S at the Σ13 (31-40)[0001] symmetric tilt grain boundary in hcp Ru (one solute atom per 0.83 nm²) was studied in r²SCAN (remark: this method missed its lab check), where its min E_seg vs. substitutional solute in bulk Ru (E_seg < 0: segregation favored) equals -2.41 eV.
F at the coincidence interface of Ru(0001) with β-Si3N4(0001) (one solute atom per 1.58 nm², matched at 25:3 surface cells, rotated by 30°, Si3N4 strained by 2.6% and 2.6%) was studied in r²SCAN (remark: not checked against measurements; an idealized interface, with no sites tried inside the Si3N4), where its min E_seg vs. substitutional solute in bulk Ru (E_seg < 0: segregation favored) equals -4.28 eV.